DFT results

Formula; Symmetry; Case; Theory; Remark; Result
tetragonal ordered Sn0.4Ge0.6; I4_1; neutral Sn vacancy (V_Sn), 30-atom cell, Sn-rich; HSE06; doubtful: it includes the strain energy of another functional's geometry; defect formation energy 2.69 eV
orthorhombic MgZn2Te3; Cmc2_1; -; HISS; -; calculated smallest direct gap 2.766 eV
geikielite (MgTiO3); R-3; Cu substituting for Ti, 1 in 14; r2SCAN+D3(BJ)-ATM; -; substitution energy 10.28 eV
orthorhombic ordered Cd0.5Zn0.5S; Pmm2; neutral Zn vacancy (V_Zn) (site 1 of 2), 24-atom cell; HSE06; doubtful: the moment doesn't fit the electron count, so bands are partly filled on this k-mesh; "calculated widest gap near the Fermi level 1.499 eV; calculated gap between filled and empty levels 0.000 eV; net spin moment of the cell 1 μB; largest spin moment on one atom 0.288 μB"